We ran HSE06, on the structure from r2SCAN on ThAg2P2 [P-3m1] and found that its ε∞ (HSE06) is 13.50. When Ba(ClO2)2 [C2] is calculated with HSE06, on the structure from r2SCAN, the ε∞ (HSE06) is 2.70. When LuAlO3 [R3c] is calculated with HSE06, on the structure from r2SCAN, the ε∞ (HSE06) is 3.70. When K2BaW2O8 [R-3m] is calculated with HSE06, on the structure from r2SCAN, the ε∞ (HSE06) is 2.78. When LuInF6 [R-3] is calculated with HSE06, on the structure from r2SCAN, the ε∞ (HSE06) is 1.96. When NaAuS [Cmcm] is calculated with HSE06, on the structure from r2SCAN+rVV10, the ε∞ (HSE06) is 4.90. We ran HSE06, on the structure from r2SCAN on NaBO2 [R-3c] and found that its ε∞ (HSE06) is 2.33. When Li2ZrF6 [P-31m] is calculated with HSE06, on the structure from r2SCAN, the ε∞ (HSE06) is 2.20. We ran HSE06, on the structure from r2SCAN on Na5Si(PO4)3 [R32] and found that its ε∞ (HSE06) is 2.40. We ran HSE06, on the structure from r2SCAN on CuC6N4H8 [Fdd2] and found that its ε∞ (HSE06) is 2.64. We ran HSE06, on the structure from r2SCAN+rVV10 on CaSiF6 [R-3] and found that its ε∞ (HSE06) is 1.92. We ran HSE06, on the structure from r2SCAN on LiBi(CO3)2 [Pmc21] and found that its ε∞ (HSE06) is 3.14. When half-Heusler LiZnAs is calculated with HSE06, on the structure from r2SCAN, the ε∞ (HSE06) is 9.66. We ran HSE06, on the structure from r2SCAN+rVV10 on MoO3·2H2O [P1] and found that its ε∞ (HSE06) is 3.17. When CaLaO(BO3) [Pnma] is calculated with HSE06, on the structure from r2SCAN, the ε∞ (HSE06) is 3.02. We ran HSE06, on the structure from r2SCAN+rVV10 on Na2Be3Al2F14 [P21] and found that its ε∞ (HSE06) is 1.70. When ZrSnO3 [R3m] is calculated with HSE06, on the structure from r2SCAN, the ε∞ (HSE06) is 5.03. We ran HSE06, on the structure from r2SCAN+rVV10 on RbSc(SO4)2 [C2/m] and found that its ε∞ (HSE06) is 2.42. When Lu8Os3O12F24 [P-4m2] is calculated with HSE06, on the structure from r2SCAN, the ε∞ (HSE06) is 2.19. Experimentally, KNbO3 (Amm2) has an electronic permittivity of 4.5 (single crystal, at 1060 nm, square of refractive index at 1.06 um). We ran HSE06, on the structure from r2SCAN on rhombohedral KNbO3 [R3m] and found that its ε∞ (HSE06) is 4.52. Measurements on LiTaO3 (R3c) find an electronic permittivity of 4.5 (single crystal, in the basal plane, 300 K, infrared reflectivity fit). We ran HSE06, on the structure from PBE0 on ilmenite-type LiTaO3 [R-3] and found that its ε∞ (HSE06) is 3.67. When MgHfF6 [R-3] is calculated with HSE06, on the structure from r2SCAN, the ε∞ (HSE06) is 1.92. When Bi8GaB23S48 [P1] is calculated with HSE06, on the structure from r2SCAN+rVV10, the ε∞ (HSE06) is 5.17. We ran HSE06, on the structure from r2SCAN+rVV10 on alpha-K2ZnBr4 and found that its ε∞ (HSE06) is 2.77. We ran HSE06, on the structure from r2SCAN on NaOCN [R3m] and found that its ε∞ (HSE06) is 2.12. We ran HSE06, on the structure from r2SCAN on 2H-LiNbSe2 and found that its ε∞ (HSE06) is 12.63. When Na3VO4 [P21] is calculated with HSE06, on the structure from r2SCAN, the ε∞ (HSE06) is 2.62. When Sr2ZnO2Cl2 [I4/mmm] is calculated with HSE06, on the structure from r2SCAN+rVV10, the ε∞ (HSE06) is 3.43. We ran HSE06, on the structure from r2SCAN on Ca3B2N4 [R-3m] and found that its ε∞ (HSE06) is 3.78. When AgBi(CO3)2 [R-3] is calculated with HSE06, on the structure from r2SCAN, the ε∞ (HSE06) is 3.53. When CsSbF6 [R-3] is calculated with HSE06, on the structure from r2SCAN, the ε∞ (HSE06) is 2.00. When zinc-blende Ge0.5Si0.5 is calculated with HSE06, on the structure from r2SCAN+rVV10, the ε∞ (HSE06) is 12.26.